| crystal | symmetry | case | functional | remark | result |
|---|---|---|---|---|---|
| TlMo3Te3 | P6_3/m | -1.5% isotropic strain within the (10-10) plane | HSE | - | theoretical band gap Eg 0.00 eV |
| TaNiAl2 | I-4m2 | +1% uniaxial strain along [110] | LDA | doubtful | average lateral strain -0.263 % |
| infinite-layer CuSrO2 | P4/mmm | - | CHGNet 0.3.0 (machine-learned potential) | - | elastic stiffness constant C44 40.58 GPa; Poisson's ratio (Hill) 0.286; polycrystalline longitudinal sound velocity 5.587 km s⁻¹; polycrystalline shear wave velocity 3.057 km s⁻¹; θD from elastic constants 425.5 K |
| P4O3S3 | C2 | - | HSE06@PBE | - | theoretical band gap Eg 2.98 eV |
| Sn4MoS10 | P-3m1 | - | rVV10 | - | volume 22.5 Å^3/atom |
| ordered CaTi0.5Zr0.5O3 | P4/mmm | - | r²SCAN | - | volume 12.7 Å^3/atom |
| Pd3Co | P4/mmm | - | GGA-PBEsol | - | volumetric mass density 11.34 g/cm³; ⟨dNN⟩ 2.604 Å; lattice constant a 3.138 Å; c-axis lattice parameter 5.624 Å; average Pd-site bond length (10 nearest neighbors) 2.677 Å |
| ordered Sr0.5Ba0.5TiO3 | P4/mmm | - | GGA-PBEsol | - | volume 12.1 Å^3/atom |
| InBN2 | P-6m2 | on the lattice of GaBN2 | vdW-DF-cx | - | DOS near EF (about ±0.2 eV) 0.271 states/eV per atom; Fermi-surface average of vF 2.996 10⁵ m/s |
| W3Mo5N8 | Pmm2 | Pmm2 order with 31% unlike pairs | LDA | - | E_form -0.77 eV atom⁻¹ |
| Mn2SrSi2O7 | Cmcm | - | PBE+U | - | E_form -2.94 eV atom⁻¹ |
| ordered Ge0.7Si0.3 | R3m | - | GGA-PBEsol | - | volume 22.0 Å^3/atom |